Computed values

Q: What does DFT (r2SCAN) give for PdIrCo₄Pt₂ in P2/m?
A: The DOS within ~0.2 eV of EF is 0.813 states/eV per atom, the DOS spin polarization near EF is -62.14 % and the largest on-site spin moment is 2.076 μB.

Task: estimate the DFT (PBE) result for ordered Sr₀.₅Ca₀.₅WS₃ in P4/mmm (remark: doubtful).
Answer: DOS within ~0.2 eV of EF 0.311 states/eV per atom